Calculated properties

SSe7Sn3Ti (space group P3m1), +1.5% biaxial strain in the (0001) plane, other dimensions held
functional: rVV10
energy relative to the unstrained cell: 4.430 meV/atom
mean in-plane stress, positive in tension: 1.789 GPa

Al4Fe (space group I4/m)
functional: WC
density of states within about 0.2 eV of the Fermi level: 0.520 states/eV per atom

AlBi2O6Ti (space group R3)
functional: GGA-PBEsol
density: 8.420 g/cm³
mean distance to the nearest neighbour: 2.002 Å
lattice constant a: 5.515 Å
lattice constant c: 13.23 Å
mean distance from the Al site to its 6 nearest neighbours: 1.926 Å

NbO8Sc2Ta (space group Pnc2), at 4 GPa
functional: GGA-PBEsol
remark: doubtful
hole mass (harmonic mean over directions): 0.880 m_e

Gd2S3-type yttrium oxide, at 5 GPa
functional: HSE
calculated band gap: 4.26 eV
observed: Y2O3 (Ia-3) at ambient pressure: band gap 5.6 eV (approximate)

Ba2PdRhSn4 (space group Amm2), +3% biaxial strain in the (100) plane, other dimensions held
functional: GGA-PBEsol
remark: doubtful: the k-mesh, or the interpolation on it, may be too coarse
density of states within about 0.2 eV of the Fermi level: 0.481 states/eV per atom

AlN2Nb3 (space group P63/mmc), -2% biaxial strain in the (0001) plane
functional: r2SCAN+SOC
density of states within about 0.4 eV of the Fermi level: 0.599 states/eV per atom
energy relative to the unstrained cell: 4.342 meV/atom
mean in-plane stress, positive in tension: 2.168 GPa

Bi2O6U (space group P-3m1), +3% biaxial strain in the (0001) plane, other dimensions held
functional: HISS
calculated band gap: 3.50 eV

Mg3S6Se2Zn5 (space group P3m1)
functional: r²SCAN
hole mass (harmonic mean over directions): 0.497 m_e

AlCaCu5Ga (space group Cmcm)
functional: PET-OMat-S (machine-learned potential)
lowest optical phonon at the zone centre (negative if imaginary): -43.83 cm⁻¹

K2ScH5 (space group P4/mmm)
functional: PET-OMat-S (machine-learned potential)
remark: without LO-TO splitting
highest zone-center phonon: 1558 cm-1

S4Se2Sn2W (space group P-6m2)
functional: r2SCAN+D3(BJ)
volume: 22.6 Å³/atom

Sr3Ta2O8 (space group R-3m)
functional: HSE06@PBE
calculated band gap: 5.73 eV

HfLaP2 (space group R-3m)
functional: r²SCAN
elastic Debye temperature: 362.0 K

CrF6Pb (space group I4/m)
functional: MACE-MPA-0 (machine-learned potential)
remark: doubtful
elastic constant C44: 10.48 GPa
Poisson's ratio (Hill average): 0.235
longitudinal speed of sound in a polycrystal: 3.999 km/s
transverse speed of sound in a polycrystal: 2.355 km/s
elastic Debye temperature: 282.8 K

CdO8SiZn5 (space group Immm)
functional: HSE
calculated band gap: 2.43 eV

cubic boron arsenide
functional: GGA-PBEsol
electron effective mass: 0.29 m_e

ScN (space group P42/mnm)
functional: r²SCAN
remark: doubtful: the cell is unstable against strain in DFT
elastic constant C11: 110.0 GPa
elastic constant C12: 129.2 GPa
elastic constant C13: 140.7 GPa
elastic constant C33: 245.7 GPa
elastic constant C44: 62.94 GPa

As2K2Sn (space group Ibam), +1.6% uniaxial strain along [010]
functional: DSH
calculated band gap: 1.91 eV

hafnium pentatelluride (HfTe5) (space group Cmcm)
functional: GGA-PBEsol
remark: doubtful: it includes the strain energy of another functional's geometry
formation energy: -0.41 eV/atom

AgBi2CuO2S2 (space group P-4m2)
functional: N12-SX
calculated band gap: 1.41 eV

Fe2MgMnN (space group P4/mmm), +2% biaxial strain in the (001) plane
functional: GGA-PBEsol
magnetic moment: 0.86 μB/atom

Ni2O5Pb3 (space group Cmmm)
functional: rev-vdW-DF2
formation energy: -0.98 eV/atom

Sc3S (space group R-3c)
functional: r²SCAN
volume: 22.6 Å³/atom

Ga4In4Se7Te (space group P3m1)
functional: r2SCAN+D3(BJ)
formation energy: -0.61 eV/atom

Ga2NP (space group Pmn21)
functional: PET-OMAD-S (machine-learned potential)
elastic Debye temperature: 453.5 K

In2La4O (space group I4/mmm)
functional: HSE
remark: without LO-TO splitting
highest zone-center phonon: 332 cm-1

InPd3 (space group Pm-3m), +2.4% biaxial strain in the (110) plane
functional: GGA-PBEsol
volume: 16.1 Å³/atom

Co8Fe (space group I4/mmm), +1.6% uniaxial strain along [100]
functional: rMS-RPBEl
magnetic moment: 1.85 μB/atom

1T-CCl2Lu2 (space group P-3m1)
functional: MACE-MPA-0+D3(BJ) (machine-learned potential)
volume: 20.7 Å³/atom

C10H10Br6IN2P (space group C2/m)
functional: HSE06+D3(BJ)
volume: 15.8 Å³/atom

Bi2CsKZn2 (space group P-3m1)
functional: BLYP
shear modulus (Hill average): 11.98 GPa
Young's modulus (Hill average): 30.14 GPa
elastic constant C11: 51.88 GPa
elastic constant C12: 19.82 GPa
elastic constant C13: 7.47 GPa
elastic constant C33: 27.66 GPa